First-principles data

## MgAuZn2 (space group I4/mmm)
HSE06 results
density of states within about 0.2 eV of the Fermi energy: 0.164 states/eV per atom
average band velocity magnitude at EF: 12.58 10⁵ m/s

## (001) Sn5As4P surface (space group I4/mmm), 14.2 Å thin film
PBEsol results
remark: doubtful
density of states within about 0.2 eV of the Fermi energy: 0.407 states/eV per atom